First-principles data

[HISS] Sn on Ga's site near the interface of amorphous SiO2 on amorphous InGaZnO4 (model 2), 3.5 Å into the amorphous InGaZnO4 from interface 1, at a site bonded to 4 O (remark: one site in one model; shallow levels aren't counted): q for E_VBM ≤ E_F ≤ E_CBM in a-InGaZnO4 = 1 e